Computed values

According to hybrid DFT (HSE06), lutetium aluminum lanthanum oxide (LuAlLa6O2) (Pmma) has a density of states within about 0.4 eV of the Fermi level of 0.656 states/eV per atom.
At the DFT-PBEsol level, Ga incorporated on the Zn sublattice in intermetallic TaIrRhZn (I-4m2) (dopant: Ga, 12.5%) shows a density of states within about 0.4 eV of the Fermi level of 0.310 states/eV per atom.
At the DFT-PBEsol level, a neutral Ni-site vacancy in strontium molybdenum nickel phosphide (SrMoNiP2) (I-4m2) (supercell size: 25 atoms) shows a density of states within about 0.4 eV of the Fermi level of 0.508 states/eV per atom.
At the DFT (r2SCAN) level, Ni incorporated on the Co sublattice in intermetallic CoAgAl2 (I-4m2) (site fraction 1/9) shows a density of states within about 0.4 eV of the Fermi level of 0.396 states/eV per atom.
At the optB86b-vdW level, CoCa2C2N2 (Ibam) shows a density of states within about 0.4 eV of the Fermi level of 0.296 states/eV per atom.
At the DFT-PBEsol level, Au substituting for Ag in AgCuZnGeTe4 (I-4) (1 in 4) shows a density of states within about 0.4 eV of the Fermi level of 0.204 states/eV per atom.
According to WC, TaNbV10 (C2/m) has a density of states within about 0.4 eV of the Fermi level of 1.569 states/eV per atom.
According to TM, Fe incorporated on the Pt sublattice (site 2 of 2) in intermetallic Co4Pt3Pd (P4/mmm) (dopant: Fe, 16.7%) has a density of states within about 0.4 eV of the Fermi level of 0.978 states/eV per atom, a spin polarisation near the Fermi level of -61.60 %, a net spin moment of the cell of 20.35 μB and a largest spin moment on one atom of 2.894 μB.
At the DFT-PBEsol level, Hg incorporated on the Al sublattice (site 2 of 3) in intermetallic Ti4MoAl3 (P4/mmm) (site fraction 1/12) shows a density of states within about 0.4 eV of the Fermi level of 0.796 states/eV per atom.
According to DFT (r2SCAN), Pd substituting for Ag (site 1 of 4) in Ag4Cu3Al (R3m) (1 in 16) has a density of states within about 0.4 eV of the Fermi level of 0.267 states/eV per atom.
According to vdW-DF-cx, Fe incorporated on the Pt sublattice in 1T-platinum diselenide (site fraction 1/9) has a density of states within about 0.4 eV of the Fermi level of 0.322 states/eV per atom, a spin polarisation near the Fermi level of -32.31 %, a net spin moment of the cell of 1.113 μB and a largest spin moment on one atom of 1.181 μB.
At the BEEF-vdW level, a neutral Hf vacancy in Hf2V3Co (R-3m) (24-atom cell) shows a density of states within about 0.4 eV of the Fermi level of 1.323 states/eV per atom.
At the DFT (LDA) level, Nb2Si (I4/mcm) shows a density of states within about 0.4 eV of the Fermi level of 0.724 states/eV per atom.
According to DFT (r2SCAN), Cd incorporated on the Al sublattice (next to 6 Al, 2 Nb and 4 Ti) in intermetallic Ti4NbAl5 (Cm) (site fraction 1/15) has a density of states within about 0.4 eV of the Fermi level of 0.713 states/eV per atom.
According to DFT (r2SCAN), intermetallic SrAu2Ga (P63/mmc) has a density of states within about 0.4 eV of the Fermi level of 0.442 states/eV per atom.
According to SG4, neutral B in an interstitial position in ytterbium silicide (YbSi3) (I4/mmm) (supercell size: 64 atoms) has a density of states within about 0.4 eV of the Fermi level of 0.343 states/eV per atom.
At the optB88-vdW level, a neutral Ag antisite on the Pd site in intermetallic Sr5Pd2Ag (Fmmm) (supercell size: 32 atoms) shows a density of states within about 0.4 eV of the Fermi level of 0.620 states/eV per atom.
According to HSE12, neutral C in an interstitial position in intermetallic Sc14HfTi (Amm2) (supercell size: 32 atoms) has a density of states within about 0.4 eV of the Fermi level of 1.033 states/eV per atom.
At the WC level, V5Au (Cmmm) shows a density of states within about 0.4 eV of the Fermi level of 1.037 states/eV per atom.
At the DFT (r2SCAN) level, a neutral Ba-site vacancy (19-fold site) in barium cobaltite (R-3m) (supercell size: 30 atoms) shows a density of states within about 0.4 eV of the Fermi level of 0.410 states/eV per atom, a spin polarisation near the Fermi level of -93.23 %, a net spin moment of the cell of 12 μB and a largest spin moment on one atom of 2.963 μB.
According to DFT (r2SCAN), Ti incorporated on the Hf sublattice (12-fold site) in intermetallic Hf3Ni7 (P-1) (dopant: Ti, 8.33%) has a density of states within about 0.4 eV of the Fermi level of 0.653 states/eV per atom.
According to MGGAC, Mo substituting for Sr in infinite-layer SrCuO2 (P4/mmm) (1 in 8) has a density of states within about 0.4 eV of the Fermi level of 0.155 states/eV per atom, a spin polarisation near the Fermi level of 0.10 % and a largest spin moment on one atom of 1.738 μB.
According to DFT (r2SCAN), Au incorporated on the Mg sublattice in magnesium titanium indium carbide (MgTi4InC2) (P-6m2) (site fraction 1/4) has a density of states within about 0.4 eV of the Fermi level of 0.553 states/eV per atom.
According to r²SCAN+rVV10, Ta incorporated on the W sublattice in intermetallic WAl3 (Pmm2) (site fraction 1/8) has a density of states within about 0.4 eV of the Fermi level of 0.320 states/eV per atom.
According to AM05, intermetallic TaNi5 (P2/m) has a density of states within about 0.4 eV of the Fermi level of 0.896 states/eV per atom.
According to DFT-PBEsol, Mg3RhZn8 (R3m) (remark: doubtful) has a density of states within about 0.4 eV of the Fermi level of 0.227 states/eV per atom.
According to DFT (LDA), P incorporated on the B sublattice in molybdenum triboride (R-3m) (site fraction 1/24) has a density of states within about 0.4 eV of the Fermi level of 0.227 states/eV per atom.
According to hybrid DFT (HSE06), Au substituting for Ag in La2AgCu (Pmn21) (1 in 8) has a density of states within about 0.4 eV of the Fermi level of 0.696 states/eV per atom.
According to GFN1-xTB (tight binding), a neutral P interstitial in InB4P5 (Cm) (30-atom cell) has a density of states within about 0.4 eV of the Fermi level of 0.076 states/eV per atom.
According to DFT (r2SCAN), neutral interstitial Hf in hafnium carbide (Hf6C5) (R-3m) (supercell size: 33 atoms) has a density of states within about 0.4 eV of the Fermi level of 0.410 states/eV per atom.
At the LAK level, a neutral Zn-site vacancy (next to 4 Hf and 4 Zn) in intermetallic HfPdZn2 (F-43m) (supercell size: 32 atoms) shows a density of states within about 0.4 eV of the Fermi level of 0.428 states/eV per atom.
According to DFT (r2SCAN), Pb incorporated on the Mg sublattice (15-fold site) in intermetallic CaMg6Zn6 (P6/mmm) (site fraction 1/18) has a density of states within about 0.4 eV of the Fermi level of 0.309 states/eV per atom.